Computed values

Sc$_{6}$As$_{2}$PS$_{3}$ (C2/m) by DFT-r2SCAN → Sc 3d PDOS per atom integrated over occupied states 1.9, centroid of the occupied Sc 3d PDOS (E$_{F}$ = 0) -3.47 eV, As 4s PDOS per atom integrated over occupied states 1.6, centroid of the occupied As 4s PDOS (E$_{F}$ = 0) -11.63 eV, As 4p PDOS per atom integrated over occupied states 4.1, centroid of the occupied As 4p PDOS (E$_{F}$ = 0) -3.42 eV
Ba3Ho2WO9 (P-3m1) by DFT-r2SCAN → Ba 5p PDOS per atom integrated over occupied states 5.9, normalized first moment of the occupied Ba 5p projected density of states about the VBM -11.10 eV, Ho 5d PDOS per atom integrated over occupied states 1.4, normalized first moment of the occupied Ho 5d projected density of states about the VBM -2.25 eV, W 5d PDOS per atom integrated over occupied states 3.1, normalized first moment of the occupied W 5d projected density of states about the VBM -4.39 eV
Ba2Pb(OH)6 (R-3) by r²SCAN+rVV10 → O 2p PDOS per atom integrated over occupied states 5.2, normalized first moment of the occupied O 2p projected density of states about the VBM -3.08 eV, H 1s PDOS per atom integrated over occupied states 0.3, normalized first moment of the occupied H 1s projected density of states about the VBM -5.74 eV
SnO$_{2}$ (I4/m) by DFT-r2SCAN → Sn 5s PDOS per atom integrated over occupied states 0.7, normalized first moment of the occupied Sn 5s projected density of states about the VBM -6.09 eV, Sn 5p PDOS per atom integrated over occupied states 0.9, normalized first moment of the occupied Sn 5p projected density of states about the VBM -3.36 eV, O 2p PDOS per atom integrated over occupied states 5.0, normalized first moment of the occupied O 2p projected density of states about the VBM -1.99 eV
Ti$_{3}$Al$_{5}$ (P4/mmm) by DFT-r2SCAN → Ti 3d PDOS per atom integrated over occupied states 3.0, centroid of the occupied Ti 3d PDOS (E$_{F}$ = 0) -1.51 eV, Al 3p PDOS per atom integrated over occupied states 2.3, centroid of the occupied Al 3p PDOS (E$_{F}$ = 0) -3.48 eV
NdAgSn (P63mc) by DFT-r2SCAN → Nd 5d PDOS per atom integrated over occupied states 2.2, centroid of the occupied Nd 5d PDOS (E$_{F}$ = 0) -2.39 eV, Ag 4d PDOS per atom integrated over occupied states 9.7, centroid of the occupied Ag 4d PDOS (E$_{F}$ = 0) -5.33 eV, Sn 5s PDOS per atom integrated over occupied states 1.4, centroid of the occupied Sn 5s PDOS (E$_{F}$ = 0) -7.75 eV
MgPt$_{7}$As$_{2}$ (I4/mmm) by DFT-r2SCAN → Pt 5d PDOS per atom integrated over occupied states 9.0, centroid of the occupied Pt 5d PDOS (E$_{F}$ = 0) -3.39 eV, As 4s PDOS per atom integrated over occupied states 1.6, centroid of the occupied As 4s PDOS (E$_{F}$ = 0) -12.58 eV, As 4p PDOS per atom integrated over occupied states 3.4, centroid of the occupied As 4p PDOS (E$_{F}$ = 0) -5.69 eV
CuAlGe$_{2}$S$_{6}$ (C2/c) by DFT-r2SCAN → S 3p PDOS per atom integrated over occupied states 4.6, normalized first moment of the occupied S 3p projected density of states about the VBM -3.12 eV